compound, case, functional, remark, result
pristine Ir(111), "Cl atom (in Cl3Ti; bonded to Ti) of the adsorbed product of the step TiCl4 → TiCl3* + Cl*, adsorption density 0.98 nm⁻²", RPBE ΔSCF on r2SCAN+rVV10 geometries, not checked against measurements; the product may have lower forms, "core-level Cl 2p3/2 binding-energy shift (relative to Cl bonded to Ti in gaseous TiCl4, after adding the adsorbate-free surface's work function) -2.41 eV"
hydroxylated m-HfO₂(001) at a bridging OH coverage of 7.6 nm⁻², "Cl atom (bonded to Cl) of intact adsorbed Cl2, adsorption density 0.95 nm⁻²", PBEsol ΔSCF on r2SCAN+rVV10 geometries, "not checked against measurements; less sure, as electrons probably drifted into a level that the hole pulls down", core-level Cl 2p3/2 binding-energy shift (relative to Cl bonded to Cl in gaseous Cl2) -3.37 eV
α-cristobalite SiO₂(101) surface with 4.9 single silanol groups per nm², "Cl atom (in Cl3HOTa; bonded to Ta; Cl-Ta 2.38 Å; one of 2 alike) of the adsorbed product of the step O-TaCl4* + H2O → O-TaCl3(OH)* + HCl (earlier: TaCl5 binds at O-H and loses Cl as HCl), adsorption density 0.61 nm⁻²", r2SCAN ΔSCF on r2SCAN+rVV10 geometries, not checked against measurements; the product may have lower forms, "core-level Cl 2p3/2 binding-energy shift (relative to Cl bonded to Ta in gaseous TaCl5, a mean over 5 such atoms) -1.21 eV; initial-state part of the Cl 2p3/2 shift (relative to Cl bonded to Ta in gaseous TaCl5, a mean over 5 such atoms) -0.78 eV; final-state (screening) part of the Cl 2p3/2 shift (relative to Cl bonded to Ta in gaseous TaCl5, a mean over 5 such atoms) -0.43 eV"
pristine Ta(110), "Cl atom (bonded to 3 Ta of the surface; one of 3 alike) of reacted SiCl4 (split into ClSi (on Ta) and 3 × Cl (on Ta)), adsorption density 0.81 nm⁻²", RPBE ΔSCF on r2SCAN+rVV10 geometries, not checked against measurements; other products may be lower, "core-level Cl 2p3/2 binding-energy shift (relative to Cl bonded to Si in gaseous SiCl4, after adding the adsorbate-free surface's work function) -2.27 eV"
bixbyite In₂O₃ exposing an adsorbate-free (111) plane, "Cl atom (bonded to O of the surface) of reacted Cl2 (split into Cl (on O) and Cl (on In)), adsorption density 0.56 nm⁻²", PBEsol ΔSCF on r2SCAN+rVV10 geometries, "not checked against measurements; other products may be lower; less sure, as electrons probably drifted into a level that the hole pulls down", core-level Cl 2p3/2 binding-energy shift (relative to Cl bonded to Cl in gaseous Cl2) -2.55 eV
pristine Mo(110), "Cl atom (bonded to 3 Mo of the surface; one of 4 alike) of reacted WCl6 (split into Cl2W (on Mo) and 4 × Cl (on Mo)), adsorption density 0.89 nm⁻²", RPBE ΔSCF on r2SCAN+rVV10 geometries, not checked against measurements; other products may be lower, "core-level Cl 2p3/2 binding-energy shift (relative to Cl bonded to W in gaseous WCl6, after adding the adsorbate-free surface's work function) -1.76 eV"
"bare Si0.5Ge0.5(100), with buckled dimers (p(2×2))", "Cl atom (in Cl5Si2; bonded to Si; Cl-Si 2.07 Å; one of 4 alike) of reacted Si2Cl6 (split into Cl5Si2 (on Ge) and Cl (on Si)), coverage 0.82 per nm²", HSE06 ΔSCF on r2SCAN+rVV10 geometries, not checked against measurements; one random arrangement of the alloy; other products may be lower, core-level Cl 2p3/2 binding-energy shift (relative to Cl bonded to Si in gaseous Si2Cl6) -1.76 eV
bare In0.5Ga0.5As(110), "Cl atom (bonded to Ga of the surface) of reacted SiCl4 (split into Cl3Si (on As) and Cl (on Ga)), coverage 0.69 per nm²", PBEsol ΔSCF on r2SCAN+rVV10 geometries, not checked against measurements; the alloy is an ordered stand-in; other products may be lower, core-level Cl 2p3/2 binding-energy shift (relative to Cl bonded to Si in gaseous SiCl4) -3.90 eV
pristine MgO (100) facet, "Cl atom (in Cl3Si; bonded to Si; Cl-Si 2.03 Å; one of 2 alike) of the adsorbed product of the step Si2Cl6 → SiCl3* + SiCl3* (SiCl3 = trichlorosilyl), adsorption density 0.71 nm⁻²", PBEsol ΔSCF on r2SCAN+rVV10 geometries, not checked against measurements; the product may have lower forms, core-level Cl 2p3/2 binding-energy shift (relative to Cl bonded to Si in gaseous Si2Cl6) -1.52 eV
adsorbate-free CoSi₂(111) cut to expose an intact Si-Co-Si sandwich layer, "Cl atom (bonded to Mo) of intact adsorbed MoCl5, adsorption density 0.91 nm⁻²", PBEsol ΔSCF on r2SCAN+rVV10 geometries, "not checked against measurements; at best metastable, as a reacted form is lower; a charge-transfer final state, so the main line may lie higher", "core-level Cl 2p3/2 binding-energy shift (relative to Cl bonded to H in gaseous HCl, after adding the adsorbate-free surface's work function) -4.83 eV"
pristine W(110), "Cl atom (in Cl3Ti; bonded to Ti) of the adsorbed product of the step TiCl4 → TiCl3* + Cl*, adsorption density 0.88 nm⁻²", RPBE ΔSCF on r2SCAN+rVV10 geometries, not checked against measurements; the product may have lower forms, "core-level Cl 2p3/2 binding-energy shift (relative to Cl bonded to Ti in gaseous TiCl4, after adding the adsorbate-free surface's work function) -2.88 eV"
pristine Al(111), "Cl atom (bonded to Al of the surface) of the adsorbed product of the step BCl3 → BCl2* + Cl*, adsorption density 0.91 nm⁻²", RPBE ΔSCF on r2SCAN+rVV10 geometries, not checked against measurements; the product may have lower forms, "core-level Cl 2p3/2 binding-energy shift (relative to Cl bonded to B in gaseous BCl3, after adding the adsorbate-free surface's work function) -4.71 eV"
a-Al₂O₃ functionalized with OH at 7.2 groups/nm², "Cl atom (in Cl3Ti; bonded to Ti; one of 3 alike) of the adsorbed product of the step O-H* + TiCl4 → O-TiCl3* + HCl, adsorption density 0.90 nm⁻²", HSE06 ΔSCF on r2SCAN+rVV10 geometries, "not checked against measurements; one small patch, and a learned potential made the glass; the surface is metastable, as it has a lower form; the product may have lower forms", core-level Cl 2p3/2 binding-energy shift (relative to Cl bonded to Ti in gaseous TiCl4) -1.85 eV
"OH- and H-passivated Ge(100)-2×1 (one of each per dimer, OH lining one side of the row and H the other)", "Cl atom (bonded to Ge of the surface; accepting an H bond from O) of reacted Cl2 (split into Cl (on Ge) and Cl (with no bond to the surface)), adsorption density 0.78 nm⁻²", HSE06 ΔSCF on r2SCAN+rVV10 geometries, not checked against measurements; other products may be lower, core-level Cl 2p3/2 binding-energy shift (relative to Cl bonded to Cl in gaseous Cl2) -4.51 eV
"bare NiSi(010), in the setting Pnma, whose b is the shortest axis", "Cl atom (bonded to Ta, and to Ni of the surface; Cl-Ta 2.39 Å, Cl-surface Ni 2.26 Å) of intact adsorbed TaCl5, coverage 0.89 per nm²", PBEsol ΔSCF on r2SCAN+rVV10 geometries, "not checked against measurements; the thin slab distorts; the surface is metastable, as it has a lower form; at best metastable, as a reacted form is lower", "core-level Cl 2p3/2 binding-energy shift (relative to Cl bonded to Ta in gaseous TaCl5, a mean over 5 such atoms, after adding the adsorbate-free surface's work function) -2.07 eV"
"Cl/Si(100)-(2×1) (1 ML, one Cl per dimer atom)", "Cl atom (in Cl2Si; bonded to Si; one of 2 alike) of reacted SiCl2 (turned into Cl3Si (with Cl from the slab, on Si)), adsorption density 0.85 nm⁻²", HSE06 ΔSCF on r2SCAN+rVV10 geometries, not checked against measurements; other products may be lower, core-level Cl 2p3/2 binding-energy shift (relative to Cl bonded to Si in gaseous SiCl2) -1.03 eV
"Ru(0001)-p(2×2)-O (θ = 1/4, hcp sites)", "Cl atom (bonded to W, and to Ru of the surface; one of 2 alike) of intact adsorbed WCl5, adsorption density 0.99 nm⁻²", r2SCAN ΔSCF on r2SCAN+rVV10 geometries, not checked against measurements, "core-level Cl 2p3/2 binding-energy shift (relative to Cl bonded to H in gaseous HCl, after adding the adsorbate-free surface's work function) -3.76 eV; initial-state part of the Cl 2p3/2 shift (relative to Cl bonded to H in gaseous HCl, after adding the adsorbate-free surface's work function) 0.53 eV; final-state (screening) part of the Cl 2p3/2 shift (relative to Cl bonded to H in gaseous HCl, after adding the adsorbate-free surface's work function) -4.29 eV"
pristine GaAs (110) facet, "Cl atom (bonded to B; Cl-B 1.80 Å) of intact adsorbed BCl3, adsorption density 0.74 nm⁻²", r2SCAN ΔSCF on r2SCAN+rVV10 geometries, not checked against measurements, core-level Cl 2p3/2 binding-energy shift (relative to Cl bonded to B in gaseous BCl3) -2.75 eV; initial-state part of the Cl 2p3/2 shift (relative to Cl bonded to B in gaseous BCl3) -0.87 eV; final-state (screening) part of the Cl 2p3/2 shift (relative to Cl bonded to B in gaseous BCl3) -1.88 eV
bare wurtzite ZnO(10-10), "Cl atom (in BCl2; bonded to B, and to Zn of the surface) of reacted BCl3 (split into BCl2 (on O and Zn) and Cl (on Zn)), coverage 0.75 per nm²", r2SCAN ΔSCF on r2SCAN+rVV10 geometries, not checked against measurements; other products may be lower, core-level Cl 2p3/2 binding-energy shift (relative to Cl bonded to B in gaseous BCl3) -0.87 eV; initial-state part of the Cl 2p3/2 shift (relative to Cl bonded to B in gaseous BCl3) 0.68 eV; final-state (screening) part of the Cl 2p3/2 shift (relative to Cl bonded to B in gaseous BCl3) -1.55 eV
pristine Cu(111), "Cl atom (in a molecule with no bond to the surface; bonded to Si; one of 3 alike) of intact adsorbed Si(nPr)Cl3, adsorption density 1.14 nm⁻²", RPBE ΔSCF on r2SCAN+rVV10 geometries, "not checked against measurements; at best metastable, as a reacted form is lower", "core-level Cl 2p3/2 binding-energy shift (relative to Cl bonded to Si in gaseous Si(nPr)Cl3, after adding the adsorbate-free surface's work function) -1.21 eV"
pristine Nb(110), "Cl atom (in Cl4Mo; bonded to Mo, and to 3 Nb of the surface; one of 4 alike) of the adsorbed product of the step MoCl5 → MoCl4* + Cl*, adsorption density 0.81 nm⁻²", RPBE ΔSCF on r2SCAN+rVV10 geometries, not checked against measurements; the product may have lower forms, "core-level Cl 2p3/2 binding-energy shift (relative to Cl bonded to H in gaseous HCl, after adding the adsorbate-free surface's work function) -3.03 eV"
"AlN(10-10), with one NH2 on each top Al and one H on each top N", "Cl atom (bonded to Al; accepting 3 H bonds from N; one of 2 alike) of intact adsorbed AlCl3, coverage 1.08 per nm²", r2SCAN ΔSCF on r2SCAN+rVV10 geometries, not checked against measurements, core-level Cl 2p3/2 binding-energy shift (relative to Cl bonded to Al in gaseous AlCl3) -4.27 eV; initial-state part of the Cl 2p3/2 shift (relative to Cl bonded to Al in gaseous AlCl3) -2.80 eV; final-state (screening) part of the Cl 2p3/2 shift (relative to Cl bonded to Al in gaseous AlCl3) -1.47 eV
"θ-TaN(0001), with a full layer of NH in the places of the next N", "Cl atom (in ClMoO2; bonded to Mo; accepting 2 H bonds from N) of the adsorbed product of the step N-H* + MoO2Cl2 → N-MoO2Cl* + HCl, adsorption density 1.12 nm⁻²", r2SCAN ΔSCF on r2SCAN+rVV10 geometries, "not checked against measurements; an idealized termination; the program warned about the relaxation's electronic state; the slab is probably too thin, so it may be 0.4 eV off; the product may have lower forms", "core-level Cl 2p3/2 binding-energy shift (relative to Cl bonded to Mo in gaseous MoO2Cl2, after adding the adsorbate-free surface's work function) -4.53 eV; initial-state part of the Cl 2p3/2 shift (relative to Cl bonded to Mo in gaseous MoO2Cl2, after adding the adsorbate-free surface's work function) -2.56 eV; final-state (screening) part of the Cl 2p3/2 shift (relative to Cl bonded to Mo in gaseous MoO2Cl2, after adding the adsorbate-free surface's work function) -1.97 eV"
hydroxylated m-ZrO₂(-111) at a bridging OH coverage of 4.5 nm⁻², "Cl atom (in Cl4Ta; bonded to Ta, and to Zr of the surface; accepting an H bond from O; Cl-Ta 2.47 Å, Cl-surface Zr 2.68 Å) of the adsorbed product of the step O-H* + TaCl5 → O-TaCl4* + HCl, adsorption density 0.75 nm⁻²", HSE06 ΔSCF on r2SCAN+rVV10 geometries, not checked against measurements; the product may have lower forms, "core-level Cl 2p3/2 binding-energy shift (relative to Cl bonded to Ta in gaseous TaCl5, a mean over 5 such atoms) -2.27 eV"